monoclinic hafnium oxide (P21/c), pair made of scandium incorporated on the hafnium sublattice and aluminum incorporated on the hafnium sublattice, charge -1, spin 1/2, about C1 symmetry, nucleus: Hf with 7 O at 2.07 to 2.22 Å, 3.14 Å from the atom with the most spin by DD-PBE0 on HSE06 geometries (remark: this charge is never the stable one; the isotropic part lacks core polarization) -> isotropic ¹⁷⁷Hf hyperfine coupling a -7.27 MHz, axial ¹⁷⁷Hf hyperfine coupling b (A∥ = a + 2b) -0.30 MHz